Computed values

Task: estimate the DFT-LDA result for a (010)-oriented surface of orthorhombic CoSiZr [Pnma] (3.8 Å thick film).
Answer: WF 4.33 eV

Q: What does HSE give for a (0001)-cut slab of Cu2IrMg4 (≈14-Å-thick layer, indices in the ordered crystal's lattice basis)?
A: The WF is 3.41 eV.

Q: What does DFT-LDA give for a (001)-oriented surface of cubic Al [Fm-3m] (10.0 Å thick film)?
A: The WF is 4.42 eV.
Measurements on it find a work function of 4.41 eV (fcc, (001) face).

Q: What does DFT-LDA give for a (110)-oriented surface of tetragonal In5Sc4Ti [P4/mmm] (6.6 Å thick film)?
A: The WF is 3.65 eV.

Q: What does GGA-PBEsol give for a (001) film of Nb2Co7 (about 12 Å thick, with Ru for the outermost Co)?
A: The WF is 5.07 eV.

Q: What does r2SCAN+rVV10 give for a (111)-oriented surface of cubic AsNi2 [Fm-3m] (6.2 Å thick film)?
A: The WF is 4.62 eV.

Task: estimate the AM05 result for a (110)-oriented surface of L21 InMnNi2 (8.4 Å thick film).
Answer: WF 4.26 eV

Task: estimate the r2SCAN+SOC result for a (110)-oriented surface of tetragonal InPt2Sc [P4/mmm] (7.3 Å thick film).
Answer: WF 4.33 eV

Q: What does r²SCAN give for a (100) film of HfGe2BiO8 (about 10 Å thick)?
A: The WF is 6.95 eV.

Q: What does r²SCAN give for the (11-20) surface of Ba2Pt6GaAs [R-3m] (10.0 Å film)?
A: The WF is 4.25 eV.

Task: estimate the r²SCAN result for a (10-11)-oriented surface of rhombohedral AlFe3Ge [R-3m] (8.4 Å thick film) (remark: doubtful).
Answer: WF 4.47 eV

Q: What does r²SCAN give for the (10-11) surface of Pt3Te2 [R32] (14.1 Å film)?
A: The WF is 4.54 eV.

Task: estimate the HISS result for a (100)-oriented surface of tetragonal CaGaRh2Si [P4/nmm] (4.1 Å thick film).
Answer: WF 3.93 eV

Task: estimate the r2SCAN+SOC result for the (001) surface of MgPd2 [Pnma] (8.1 Å film).
Answer: WF 4.03 eV

Q: What does HSE give for a (100)-oriented surface of tetragonal Ge2Ru2Yb [I4/mmm] (6.3 Å thick film)?
A: The WF is 4.28 eV.

Task: estimate the r2SCAN+SOC result for a (101)-oriented surface of tetragonal MoNTa [P4/nmm] (11.4 Å thick film).
Answer: WF 4.65 eV

Task: estimate the DFT-LDA result for a (001)-oriented surface of monoclinic NbO4V [P2/c] (10.0 Å thick film).
Answer: WF 4.86 eV

Task: estimate the GGA-PBEsol result for a (10-10)-cut slab of Pt2SnY (thickness ~12 Å, Pd replacing the outermost Pt atoms).
Answer: WF 3.60 eV

Q: What does r²SCAN give for a (110)-oriented surface of tetragonal Cr4Ni5Rh4 [I4/m] (6.5 Å thick film)?
A: The WF is 4.24 eV.

Q: What does rev-vdW-DF2 give for a (010)-oriented surface of orthorhombic Pd2Ta [Immm] (9.6 Å thick film)?
A: The WF is 4.70 eV.

Task: estimate the r2SCAN+D3(BJ) result for a neutral missing S atom in a sheet of Hf3S2SeTe3 (calculated in a cell of 36 atoms) (remark: doubtful).
Answer: WF 4.41 eV

Task: estimate the r²SCAN result for the (110) surface of TiPd [P4/mmm] (9.9 Å film).
Answer: WF 4.13 eV

Q: What does r2SCAN+rVV10 give for a (10-10)-oriented surface of trigonal Cu2LiP2Y [P-3m1] (6.8 Å thick film)?
A: The WF is 4.53 eV.

Q: What does HISS give for a (100)-oriented surface of orthorhombic Mo4Nb2W [Fmm2] (6.3 Å thick film)?
A: The WF is 3.61 eV.